Relaxed structures from a DFT study of K on Al's site in In3AlAs4 (P-43m)

They can include metastable forms and reference structures, such as a clean host or a free molecule. Learned potentials proposed many of the starting structures, and made any amorphous part.

A periodic cell (Al5As24In18K, charge -2), relaxed in HSE06:
48
Lattice="-5.9727 -5.9727 5.9727 -5.9727 5.9727 5.9727 -5.9727 0 -11.9455" pbc="T T T"
As -7.427 1.355 -7.534
Al -5.91 0.07 -6.088
In -9.011 2.908 -6.129
In -8.889 -2.873 -6.004
K -11.461 -5.318 -5.429
As -7.299 -1.297 -4.627
As -10.547 1.406 -4.574
As -9.614 -3.656 -3.642
In -3.065 -0.009 -3.083
In -6.088 -2.964 -2.969
In -9.002 -0.053 -3.041
In -12.106 2.899 -3.036
In -6.012 2.97 -3.041
In -11.972 -2.873 -2.905
As -4.567 -1.456 -1.46
As -7.442 1.407 -1.491
As -10.569 4.467 -1.512
As -13.459 1.356 -1.403
As -10.59 -1.289 -1.33
In -8.948 -2.952 -0.105
Al -5.971 0.013 -0.058
In -9 2.953 -0.043
Al -12.008 0.073 0.107
As -10.512 -4.489 1.328
As -13.452 -1.489 1.375
As -7.416 -1.393 1.355
As -4.531 1.383 1.378
As -7.44 4.459 1.43
As -10.556 1.478 1.492
In -6.107 -3.047 2.917
In -3.034 -0.184 2.898
In -8.995 -0.039 2.967
In -5.947 2.911 2.962
In -14.87 -0.059 3.055
As -7.489 -4.618 4.404
As -10.572 -1.453 4.522
As -4.635 -1.498 4.511
As -7.441 1.388 4.515
As -4.626 4.468 4.527
As -13.299 1.348 4.642
In -8.974 -3.073 5.821
Al -6.002 -0.03 5.95
In -9.017 2.916 5.983
Al -11.919 -0.065 6.063
As -7.426 -1.501 7.321
As -7.448 4.442 7.328
As -10.509 1.352 7.458
In -8.994 -0.188 8.972

A periodic cell (Al5As24In18K, charge -1, net moment 1 μB), relaxed in HSE06:
48
Lattice="-5.9727 -5.9727 5.9727 -5.9727 5.9727 5.9727 -5.9727 0 -11.9455" pbc="T T T"
As -7.427 1.343 -7.512
In -8.82 -2.849 -6.062
Al -5.922 0.054 -6.057
In -9.016 2.915 -6.126
K -11.572 -5.46 -5.425
As -7.312 -1.326 -4.571
As -10.539 1.413 -4.574
As -4.547 1.465 -4.616
As -9.787 -3.818 -3.819
In -3.031 0.001 -3.062
In -5.98 -2.955 -2.984
In -8.979 0.012 -3.031
In -12.086 2.891 -3.027
In -6 2.979 -3.038
In -12.023 -2.826 -2.844
As -7.418 1.429 -1.477
As -10.574 4.486 -1.504
As -4.536 -1.444 -1.448
As -13.439 1.33 -1.417
As -10.523 -1.31 -1.347
Al -5.967 0.009 -0.06
In -8.947 -2.948 -0.019
In -8.999 2.96 -0.049
Al -11.986 0.044 0.088
As -13.44 -1.486 1.368
As -7.399 -1.381 1.376
As -4.539 1.393 1.372
As -7.452 4.475 1.406
As -10.53 1.453 1.462
In -6.08 -3.021 2.93
In -3.056 -0.16 2.905
In -5.956 2.924 2.938
In -8.973 -0.026 2.979
In -14.8 -0.091 3.111
As -7.499 -4.552 4.407
As -4.623 -1.484 4.537
As -10.579 -1.425 4.508
As -7.425 1.398 4.516
As -4.615 4.459 4.504
As -13.308 1.443 4.613
In -8.998 -3.036 5.835
Al -11.957 -0.049 6.025
Al -6.002 -0.022 5.964
In -9.033 2.881 5.981
As -7.431 -1.485 7.336
As -10.553 1.351 7.438
As -7.512 4.383 7.384
In -9.019 -0.163 8.954

A periodic cell (Al5As24In18K), relaxed in HSE06:
48
Lattice="-5.9727 -5.9727 5.9727 -5.9727 5.9727 5.9727 -5.9727 0 -11.9455" pbc="T T T"
In -9.008 -0.009 -8.825
As -7.341 1.432 -7.434
As -10.526 -1.474 -7.286
As -10.537 4.576 -7.309
Al -5.98 -0.049 -6.035
In -8.929 3 -6.046
In -8.948 -3.063 -5.853
Al -11.954 0.013 -5.926
As -4.58 1.453 -4.654
As -10.565 -4.638 -4.605
As -10.439 1.412 -4.56
As -7.343 -1.453 -4.541
As -13.309 -1.445 -4.496
As -13.748 4.019 -4.04
In -3.054 -0.057 -3.19
In -11.779 -3.027 -3.009
In -8.905 -0.027 -3.004
In -14.916 -0.122 -2.9
In -11.802 2.824 -2.845
As -7.349 1.433 -1.471
As -10.491 -1.39 -1.42
As -4.441 -1.446 -1.436
As -10.436 4.537 -1.434
As -13.386 1.355 -1.345
Al -5.904 0.028 -0.074
K -1.084 0.048 -0.096
In -8.931 -2.954 -0.037
In -8.91 2.953 -0.008
Al -11.932 -0.036 0.057
As -7.347 -1.37 1.345
As -13.375 -1.455 1.448
As -10.467 1.42 1.433
As -4.448 1.39 1.385
As -7.33 4.472 1.432
In -5.825 -2.891 2.878
In -14.937 0.058 2.929
In -11.902 -2.971 2.963
In -8.887 0.007 2.968
In -11.887 2.971 2.991
In -5.77 2.998 3.006
As -7.95 -3.928 3.9
As -10.551 -1.33 4.513
As -7.312 1.433 4.498
As -13.376 1.452 4.523
In -9.025 -2.805 6.008
Al -12.018 0.017 5.96
In -8.986 2.807 5.952
As -10.512 1.308 7.438

A periodic cell (Al5As24In18K), relaxed in HSE06:
48
Lattice="-5.9727 -5.9727 5.9727 -5.9727 5.9727 5.9727 -5.9727 0 -11.9455" pbc="T T T"
In -9.021 0.005 -8.808
As -7.348 1.441 -7.437
As -10.522 -1.472 -7.288
As -10.531 4.554 -7.321
Al -5.991 -0.044 -6.038
In -8.925 2.999 -6.038
In -8.94 -3.06 -5.863
Al -11.961 -0.001 -5.927
As -4.594 1.453 -4.665
As -10.543 -4.62 -4.585
As -10.44 1.404 -4.571
As -13.325 -1.45 -4.492
As -7.348 -1.453 -4.54
As -13.772 3.975 -4.005
In -3.07 -0.055 -3.199
In -11.787 -3.019 -3.004
In -8.906 -0.023 -3.003
In -14.911 -0.119 -2.895
In -11.773 2.807 -2.83
As -7.35 1.44 -1.478
As -10.488 -1.39 -1.424
As -4.444 -1.442 -1.435
As -13.37 1.365 -1.357
As -10.434 4.54 -1.423
Al -5.909 0.036 -0.08
K -1.019 0.034 -0.067
In -8.932 -2.951 -0.031
Al -11.927 -0.031 0.05
In -8.908 2.953 -0.007
As -7.342 -1.361 1.339
As -13.365 -1.449 1.442
As -10.47 1.422 1.431
As -4.444 1.388 1.381
As -7.335 4.478 1.432
In -5.815 -2.863 2.855
In -14.928 0.05 2.937
In -11.911 -2.975 2.956
In -8.893 0.004 2.962
In -11.887 2.974 2.988
In -5.782 2.989 2.998
As -7.924 -3.939 3.914
As -10.569 -1.325 4.503
As -7.316 1.422 4.496
As -13.377 1.461 4.524
In -9.005 2.788 5.936
In -9.042 -2.795 6.005
Al -12.018 0.025 5.963
As -10.517 1.303 7.446

A periodic cell (Al5As24In18K, charge +1, net moment 3 μB), relaxed in HSE06:
48
Lattice="-5.9727 -5.9727 5.9727 -5.9727 5.9727 5.9727 -5.9727 0 -11.9455" pbc="T T T"
As -7.387 1.395 -7.46
As -10.58 4.564 -7.328
In -8.803 -2.921 -6.064
In -8.968 2.989 -6.079
Al -5.943 0.007 -6.038
Al -11.973 -0.009 -5.944
As -7.315 -1.392 -4.561
As -10.458 1.395 -4.597
As -4.553 1.443 -4.63
As -10.038 -4.148 -4.133
As -13.762 4.048 -4.135
In -3.056 -0.102 -3.149
In -8.927 -0.019 -3.025
In -11.955 -2.88 -2.888
In -14.96 -0.139 -2.92
In -11.821 2.816 -2.905
As -7.381 1.429 -1.489
As -10.487 -1.351 -1.384
As -4.509 -1.443 -1.446
As -13.363 1.327 -1.417
As -10.481 4.508 -1.437
Al -5.953 0.024 -0.079
In -8.948 -2.971 -0.029
In -8.926 2.941 -0.014
Al -11.931 0.008 0.078
K -0.475 0.444 0.405
As -7.384 -1.373 1.338
As -13.361 -1.491 1.39
As -10.479 1.433 1.449
As -4.514 1.399 1.381
As -7.359 4.472 1.41
In -5.872 -2.901 2.815
In -11.925 -3.004 2.95
In -8.917 -0.012 2.969
In -11.915 2.983 2.972
In -5.853 2.996 2.993
In -14.788 -0.107 3.062
In -3.099 -0.01 3.067
As -7.84 -4.099 4.017
As -10.58 -1.359 4.492
As -7.336 1.404 4.49
As -4.602 -1.479 4.602
As -13.334 1.458 4.568
In -9.018 2.822 5.87
In -9.077 -2.87 5.968
Al -11.979 0.006 5.992
As -7.406 -1.457 7.397
As -10.493 1.326 7.422

A periodic cell (Al5As24In18K, charge +2), relaxed in DD-RSH-CAM:
48
Lattice="-5.9727 -5.9727 5.9727 -5.9727 5.9727 5.9727 -5.9727 0 -11.9455" pbc="T T T"
In -8.861 -0.299 -8.937
As -7.285 1.299 -7.401
As -10.566 -1.619 -7.317
In -9.015 2.863 -6.169
In -8.682 -2.905 -5.915
Al -5.736 0.056 -5.917
As -13.248 4.539 -4.664
As -10.524 1.399 -4.578
As -7.226 -1.251 -4.525
As -9.601 -4.117 -3.643
In -5.967 -2.935 -3
In -8.956 0.029 -3.027
In -12.089 2.891 -3.049
In -11.896 -2.925 -2.793
In -2.89 -0.598 -2.827
As -7.801 -4.32 -1.73
As -13.508 1.324 -1.495
As -7.356 1.418 -1.495
As -10.57 -1.223 -1.371
As -10.583 4.353 -1.352
As -4.605 -1.616 -1.23
In -8.958 -2.707 -0.001
Al -12.032 0.116 0.035
Al -5.89 0.118 -0.035
In -8.957 2.818 0
As -13.318 -1.61 1.236
As -7.356 -1.215 1.372
As -7.345 4.363 1.355
As -4.411 1.324 1.494
As -10.563 1.418 1.491
As -10.115 -4.327 1.725
In -6.02 -2.92 2.783
In -15.04 -0.603 2.834
In -11.948 -2.941 2.992
In -8.975 0.028 3.032
In -5.834 2.897 3.039
As -8.314 -4.113 3.64
As -10.694 -1.262 4.531
As -7.393 1.398 4.571
As -4.672 4.539 4.659
In -9.228 -2.911 5.914
Al -12.189 0.055 5.91
K -5.966 -4.807 5.967
Al -5.974 -0.056 5.97
In -8.9 2.858 6.166
As -7.352 -1.616 7.317
As -10.638 1.298 7.392
In -9.061 -0.294 8.933

A periodic cell (Al5As24In18K, charge +1, net moment 1 μB), relaxed in DD-RSH-CAM:
48
Lattice="-5.9727 -5.9727 5.9727 -5.9727 5.9727 5.9727 -5.9727 0 -11.9455" pbc="T T T"
As -7.441 1.344 -7.54
As -10.5 -1.595 -7.28
In -9.056 2.924 -6.18
Al -5.925 0.094 -6.101
In -8.667 -2.925 -5.877
K -11.736 -4.876 -5.635
As -4.495 1.441 -4.658
As -7.253 -1.231 -4.554
As -10.542 1.417 -4.594
As -13.283 -1.547 -4.531
As -9.534 -4.099 -3.549
In -3.093 -0.144 -3.118
In -12.133 2.863 -3.059
In -5.917 -2.849 -3.007
In -8.975 0.042 -3.036
In -5.94 2.889 -3.033
In -11.865 -2.877 -2.706
As -7.703 -4.317 -1.737
As -13.511 1.3 -1.459
As -7.397 1.409 -1.46
As -4.497 -1.455 -1.357
As -10.659 4.327 -1.385
As -10.504 -1.212 -1.297
In -8.961 -2.833 0.041
Al -5.942 0.042 -0.036
In -8.981 2.87 0.015
Al -12.029 0.096 0.074
As -13.324 -1.627 1.282
As -7.335 -1.365 1.428
As -7.42 4.456 1.386
As -4.531 1.347 1.491
As -10.557 1.424 1.514
In -5.881 -2.993 2.887
In -15.05 -0.614 2.872
In -2.986 -0.27 2.932
In -8.957 -0.026 3.005
In -5.917 2.961 3.027
As -7.851 -4.198 4.102
As -10.598 -1.428 4.496
As -7.394 1.376 4.539
As -4.719 4.595 4.632
Al -12.109 -0.063 5.86
Al -5.973 -0.055 5.964
In -8.914 2.907 6.032
In -9.093 -2.948 6.052
As -10.596 1.311 7.286
As -7.337 4.513 7.289
In -9.085 -0.245 8.925

A periodic cell (Al5As24In18K, net moment 2 μB), relaxed in DD-RSH-CAM:
48
Lattice="-5.9727 -5.9727 5.9727 -5.9727 5.9727 5.9727 -5.9727 0 -11.9455" pbc="T T T"
In -9.029 0.01 -8.805
As -7.333 1.436 -7.447
As -10.529 -1.468 -7.276
As -10.544 4.572 -7.298
In -8.922 2.998 -6.053
Al -5.98 -0.039 -6.042
In -8.94 -3.064 -5.863
Al -11.967 -0.002 -5.926
As -4.592 1.452 -4.664
As -10.555 -4.634 -4.607
As -7.336 -1.449 -4.551
As -10.434 1.4 -4.581
As -13.325 -1.446 -4.491
As -13.799 3.955 -3.983
In -3.062 -0.048 -3.187
In -11.778 -3.019 -3.017
In -8.902 -0.032 -3.009
In -14.916 -0.122 -2.887
In -11.758 2.815 -2.843
As -7.352 1.44 -1.481
As -10.498 -1.382 -1.422
As -4.441 -1.437 -1.427
As -13.367 1.368 -1.362
As -10.424 4.548 -1.43
Al -5.921 0.03 -0.086
K -1.026 0.023 -0.054
In -8.937 -2.949 -0.036
In -8.905 2.956 -0.002
Al -11.932 -0.026 0.052
As -7.346 -1.363 1.338
As -13.373 -1.444 1.433
As -10.47 1.417 1.43
As -4.459 1.378 1.375
As -7.33 4.475 1.441
In -5.807 -2.858 2.852
In -14.926 0.065 2.932
In -11.913 -2.971 2.951
In -8.892 0.002 2.969
In -11.879 2.979 2.988
In -5.768 2.995 3.005
As -7.921 -3.928 3.918
As -10.571 -1.33 4.509
As -7.309 1.426 4.496
As -13.367 1.461 4.53
In -9.008 2.781 5.938
In -9.042 -2.805 6.012
Al -12.021 0.018 5.967
As -10.527 1.29 7.446

A periodic cell (Al5As24In18K, charge -1, net moment 1 μB), relaxed in DD-RSH-CAM:
48
Lattice="-5.9727 -5.9727 5.9727 -5.9727 5.9727 5.9727 -5.9727 0 -11.9455" pbc="T T T"
As -7.436 1.335 -7.514
Al -5.922 0.057 -6.069
In -9.027 2.916 -6.135
In -8.816 -2.846 -6.048
K -11.522 -5.382 -5.472
As -7.3 -1.315 -4.573
As -10.549 1.414 -4.576
As -4.556 1.466 -4.63
As -9.763 -3.809 -3.782
In -3.046 -0.004 -3.074
In -5.993 -2.958 -2.973
In -8.991 0.002 -3.034
In -12.106 2.897 -3.037
In -6.002 2.976 -3.034
In -12.026 -2.832 -2.839
As -7.424 1.419 -1.479
As -10.586 4.468 -1.499
As -4.534 -1.446 -1.444
As -13.448 1.324 -1.416
As -10.537 -1.302 -1.334
Al -5.962 0.012 -0.065
In -8.945 -2.944 -0.023
In -8.995 2.957 -0.044
Al -11.993 0.053 0.097
As -13.443 -1.495 1.361
As -7.391 -1.377 1.371
As -4.533 1.381 1.372
As -7.444 4.478 1.412
As -10.535 1.453 1.47
In -6.089 -3.037 2.93
In -3.045 -0.183 2.895
In -5.952 2.917 2.941
In -8.976 -0.035 2.981
In -14.82 -0.116 3.103
As -7.499 -4.583 4.407
As -4.628 -1.498 4.537
As -10.584 -1.425 4.519
As -7.423 1.395 4.52
As -4.638 4.472 4.516
As -13.321 1.426 4.61
In -8.993 -3.051 5.828
Al -11.953 -0.043 6.032
Al -5.998 -0.025 5.958
In -9.008 2.902 5.99
As -7.423 -1.496 7.324
As -7.457 4.434 7.341
As -10.54 1.355 7.436
In -9.022 -0.181 8.952

A periodic cell (Al5As24In18K, charge -2), relaxed in DD-RSH-CAM:
48
Lattice="-5.9727 -5.9727 5.9727 -5.9727 5.9727 5.9727 -5.9727 0 -11.9455" pbc="T T T"
As -7.428 1.35 -7.536
Al -5.907 0.074 -6.092
In -9.016 2.909 -6.134
In -8.89 -2.872 -6.008
K -11.451 -5.308 -5.418
As -7.293 -1.292 -4.635
As -10.549 1.405 -4.576
As -9.606 -3.649 -3.634
In -3.064 -0.01 -3.081
In -6.098 -2.964 -2.967
In -9.003 -0.059 -3.043
In -12.111 2.9 -3.04
In -6.012 2.969 -3.042
In -11.975 -2.871 -2.905
As -4.572 -1.455 -1.459
As -7.441 1.402 -1.49
As -10.576 4.466 -1.512
As -13.46 1.35 -1.402
As -10.597 -1.283 -1.325
In -8.947 -2.951 -0.113
Al -5.969 0.015 -0.058
In -9.001 2.952 -0.044
Al -12.01 0.077 0.112
As -10.511 -4.488 1.324
As -13.453 -1.489 1.368
As -7.412 -1.391 1.35
As -4.531 1.382 1.377
As -7.438 4.46 1.429
As -10.559 1.48 1.495
In -6.11 -3.051 2.919
In -3.032 -0.19 2.892
In -8.994 -0.041 2.967
In -5.946 2.914 2.967
In -14.872 -0.064 3.053
As -7.476 -4.635 4.415
As -10.574 -1.452 4.526
As -4.641 -1.496 4.511
As -7.438 1.386 4.518
As -4.644 4.483 4.543
As -13.296 1.338 4.646
In -8.97 -3.078 5.818
Al -6.001 -0.029 5.95
In -9.014 2.92 5.983
Al -11.915 -0.067 6.069
As -7.425 -1.499 7.316
As -7.432 4.454 7.311
As -10.507 1.351 7.459
In -8.998 -0.194 8.977

A periodic cell (Al5As24In18K, charge -1, net moment 1 μB), relaxed in DD-RSH-CAM:
48
Lattice="-5.9727 -5.9727 5.9727 -5.9727 5.9727 5.9727 -5.9727 0 -11.9455" pbc="T T T"
As -7.428 1.338 -7.512
In -8.822 -2.852 -6.065
Al -5.921 0.055 -6.06
In -9.02 2.917 -6.131
K -11.562 -5.449 -5.411
As -7.309 -1.323 -4.578
As -10.541 1.412 -4.577
As -4.548 1.463 -4.619
As -9.777 -3.808 -3.809
In -3.029 0.001 -3.06
In -5.984 -2.955 -2.983
In -8.98 0.008 -3.033
In -12.089 2.891 -3.03
In -6 2.979 -3.039
In -12.025 -2.828 -2.847
As -7.416 1.425 -1.476
As -10.581 4.485 -1.505
As -4.538 -1.442 -1.446
As -13.437 1.323 -1.416
As -10.529 -1.306 -1.344
Al -5.965 0.011 -0.061
In -9 2.959 -0.051
In -8.946 -2.946 -0.022
Al -11.987 0.044 0.091
As -13.441 -1.488 1.361
As -7.394 -1.378 1.373
As -4.54 1.392 1.37
As -7.45 4.476 1.405
As -10.533 1.451 1.462
In -6.081 -3.023 2.932
In -3.055 -0.164 2.901
In -5.955 2.926 2.941
In -8.972 -0.028 2.979
In -14.803 -0.094 3.107
As -7.486 -4.567 4.419
As -4.628 -1.482 4.539
As -10.582 -1.423 4.512
As -7.421 1.396 4.519
As -4.632 4.473 4.518
As -13.307 1.437 4.615
In -8.995 -3.038 5.831
Al -11.958 -0.049 6.028
Al -6.002 -0.021 5.965
In -9.033 2.881 5.98
As -7.431 -1.483 7.331
As -10.555 1.349 7.438
As -7.5 4.394 7.369
In -9.022 -0.168 8.958

A periodic cell (Al5As24In18K), relaxed in DD-RSH-CAM:
48
Lattice="-5.9727 -5.9727 5.9727 -5.9727 5.9727 5.9727 -5.9727 0 -11.9455" pbc="T T T"
In -9.008 -0.006 -8.823
As -7.336 1.434 -7.433
As -10.527 -1.47 -7.278
As -10.552 4.593 -7.291
Al -5.982 -0.049 -6.038
In -8.931 3.006 -6.049
In -8.952 -3.067 -5.851
Al -11.956 0.014 -5.925
As -4.583 1.449 -4.658
As -10.582 -4.655 -4.624
As -10.439 1.41 -4.567
As -7.34 -1.452 -4.544
As -13.304 -1.443 -4.493
As -13.746 4.018 -4.039
In -3.053 -0.06 -3.192
In -11.772 -3.032 -3.014
In -8.905 -0.028 -3.005
In -14.919 -0.124 -2.895
In -11.795 2.823 -2.844
As -7.346 1.431 -1.47
As -10.496 -1.387 -1.418
As -4.44 -1.442 -1.431
As -10.435 4.543 -1.432
As -13.384 1.353 -1.342
Al -5.903 0.029 -0.075
K -1.102 0.049 -0.098
In -8.932 -2.953 -0.034
In -8.91 2.953 -0.008
Al -11.934 -0.036 0.058
As -7.34 -1.369 1.343
As -13.373 -1.454 1.447
As -10.47 1.417 1.431
As -4.449 1.386 1.381
As -7.323 4.47 1.432
In -5.815 -2.892 2.878
In -14.942 0.062 2.922
In -11.898 -2.971 2.963
In -8.885 0.004 2.968
In -11.885 2.972 2.993
In -5.761 3.002 3.011
As -7.95 -3.925 3.897
As -10.553 -1.325 4.518
As -13.377 1.45 4.524
As -7.305 1.432 4.496
In -8.984 2.804 5.949
In -9.023 -2.803 6.011
Al -12.021 0.018 5.961
As -10.512 1.3 7.435

A periodic cell (Al5As24In18K, charge +1, net moment 3 μB), relaxed in DD-RSH-CAM:
48
Lattice="-5.9727 -5.9727 5.9727 -5.9727 5.9727 5.9727 -5.9727 0 -11.9455" pbc="T T T"
As -7.397 1.406 -7.463
As -10.622 4.615 -7.283
In -8.801 -2.926 -6.064
In -8.985 3.004 -6.087
Al -5.944 0.017 -6.049
Al -11.981 -0.008 -5.933
As -7.304 -1.392 -4.574
As -10.447 1.385 -4.602
As -4.543 1.438 -4.642
As -10.048 -4.169 -4.152
As -13.77 4.029 -4.124
In -3.05 -0.113 -3.151
In -8.913 -0.025 -3.031
In -11.941 -2.881 -2.886
In -14.973 -0.141 -2.908
In -11.81 2.807 -2.91
As -7.371 1.43 -1.492
As -4.508 -1.439 -1.44
As -10.479 -1.342 -1.384
As -13.358 1.321 -1.417
As -10.484 4.51 -1.44
Al -5.944 0.038 -0.073
In -8.937 -2.967 -0.036
In -8.922 2.941 -0.022
Al -11.924 0.011 0.079
K -0.555 0.479 0.466
As -7.368 -1.373 1.331
As -13.351 -1.497 1.378
As -10.475 1.437 1.446
As -4.511 1.414 1.393
As -7.349 4.468 1.406
In -5.868 -2.912 2.815
In -11.911 -3.011 2.939
In -14.787 -0.121 3.049
In -8.909 -0.017 2.957
In -11.911 2.986 2.971
In -5.845 3.014 3.017
In -3.113 -0.019 3.08
As -7.829 -4.113 4.019
As -10.582 -1.352 4.481
As -7.332 1.395 4.484
As -4.617 -1.489 4.617
As -13.334 1.455 4.556
In -9.016 2.813 5.862
In -9.078 -2.864 5.956
Al -11.984 0.003 5.983
As -7.413 -1.459 7.408
As -10.495 1.315 7.414

A periodic cell (Al5As24In18K, charge +1, net moment 1 μB), relaxed in HSE06:
48
Lattice="-5.9727 -5.9727 5.9727 -5.9727 5.9727 5.9727 -5.9727 0 -11.9455" pbc="T T T"
As -7.4 1.387 -7.47
In -8.788 -2.916 -6.077
Al -5.939 -0.005 -6.055
In -8.986 2.989 -6.097
As -4.54 1.425 -4.651
As -7.309 -1.4 -4.572
As -10.462 1.379 -4.616
As -10.055 -4.18 -4.183
As -13.808 4.007 -4.095
In -3.052 -0.121 -3.153
In -8.932 -0.033 -3.043
In -5.945 2.94 -3.046
In -11.957 -2.907 -2.91
In -14.992 -0.137 -2.906
In -11.822 2.798 -2.923
As -4.512 -1.455 -1.452
As -7.381 1.414 -1.502
As -10.483 4.495 -1.462
As -10.487 -1.372 -1.41
As -13.364 1.312 -1.421
Al -5.955 0.018 -0.079
In -8.944 -2.978 -0.05
In -8.927 2.927 -0.034
Al -11.93 -0.02 0.061
K -0.554 0.444 0.457
As -7.387 -1.383 1.33
As -13.36 -1.516 1.377
As -10.482 1.42 1.427
As -4.525 1.399 1.392
As -7.364 4.454 1.401
In -5.889 -2.925 2.802
In -14.781 -0.125 3.043
In -8.925 -0.019 2.955
In -11.913 2.967 2.958
In -5.862 3.002 3.012
In -3.142 -0.023 3.094
As -7.842 -4.12 4.029
As -10.589 -1.375 4.471
As -13.336 1.446 4.548
As -7.352 1.393 4.485
As -4.635 -1.508 4.614
As -4.65 4.583 4.65
In -9.022 2.817 5.867
In -9.095 -2.869 5.968
Al -11.992 -0.015 5.971
Al -6.026 -0.024 6.008
As -7.435 -1.464 7.417
As -10.507 1.307 7.407

A periodic cell (Al5As24In18K), relaxed in HSE06:
48
Lattice="-5.9727 -5.9727 5.9727 -5.9727 5.9727 5.9727 -5.9727 0 -11.9455" pbc="T T T"
As -10.549 -1.504 -7.364
As -7.466 1.341 -7.45
In -9.019 2.942 -6.053
In -8.791 -2.914 -6.015
Al -11.951 -0.029 -5.955
Al -5.957 0.028 -6.035
K -11.929 -4.994 -5.922
As -13.357 -1.51 -4.558
As -4.579 1.451 -4.607
As -7.316 -1.366 -4.524
As -10.532 1.396 -4.548
As -9.924 -4.04 -3.933
In -3.13 -0.161 -3.119
In -8.973 -0.004 -3.008
In -12.039 2.94 -3.036
In -5.997 2.986 -3.019
In -5.978 -2.999 -2.949
In -14.958 -0.187 -2.929
In -12.006 -2.914 -2.808
As -7.414 1.433 -1.47
As -4.541 -1.486 -1.381
As -10.517 -1.343 -1.35
As -13.391 1.348 -1.438
As -10.565 4.465 -1.442
Al -5.971 0.034 -0.056
In -8.961 -2.967 0
In -8.976 2.951 -0.013
Al -11.96 0.04 0.077
As -13.407 -1.48 1.386
As -7.421 -1.354 1.371
As -7.392 4.456 1.441
As -10.508 1.439 1.485
As -4.557 1.363 1.454
In -5.93 -2.922 2.84
In -2.996 -0.186 2.935
In -8.954 -0.003 3.026
In -5.913 2.95 3.045
In -14.818 -0.161 3.125
As -7.966 -4.096 3.991
As -10.617 -1.377 4.528
As -13.352 1.427 4.62
As -7.4 1.406 4.568
As -4.618 4.53 4.619
In -9.134 -2.922 6.021
Al -11.98 0.013 6.051
In -8.928 2.941 6.056
As -7.359 4.522 7.346
As -10.477 1.347 7.453

A periodic cell (Al5As24In18K, charge -1, net moment 1 μB), relaxed in DD-RSH-CAM:
48
Lattice="-5.9727 -5.9727 5.9727 -5.9727 5.9727 5.9727 -5.9727 0 -11.9455" pbc="T T T"
In -8.911 -0.161 -8.941
As -7.38 1.374 -7.448
As -10.496 -1.481 -7.32
As -10.469 4.465 -7.343
Al -11.936 -0.024 -5.962
Al -5.973 -0.034 -6.04
In -8.913 2.924 -6.005
In -8.912 -3.034 -5.844
As -4.609 1.44 -4.64
As -10.429 -4.579 -4.464
As -13.294 -1.487 -4.531
As -7.325 -1.416 -4.513
As -10.496 1.4 -4.547
As -13.331 4.402 -4.452
In -3.115 -0.082 -3.128
In -11.813 -3.04 -2.952
In -8.946 -0.016 -2.996
In -14.877 -0.161 -2.906
In -11.937 2.89 -2.921
As -7.391 1.451 -1.458
As -4.468 -1.472 -1.364
As -10.518 -1.375 -1.388
As -13.379 1.372 -1.364
As -10.468 4.494 -1.415
Al -5.939 0.044 -0.078
In -8.963 -2.941 0.004
In -8.929 2.969 0.042
Al -11.959 -0.007 0.062
As -7.376 -1.327 1.354
As -4.475 1.335 1.415
As -13.377 -1.457 1.451
As -10.504 1.418 1.468
As -7.345 4.481 1.493
In -5.864 -2.861 2.864
In -11.929 -2.973 2.98
In -14.888 0.006 3.033
In -8.93 0.011 3.021
In -5.814 2.92 3.035
In -11.903 2.987 3.036
As -8.133 -3.8 3.794
As -10.618 -1.317 4.561
As -7.366 1.416 4.565
As -13.368 1.465 4.602
K -6.531 -5.481 5.537
Al -12.012 0.048 6.049
In -9.104 -2.831 6.052
In -8.911 2.898 6.112
As -10.495 1.321 7.493
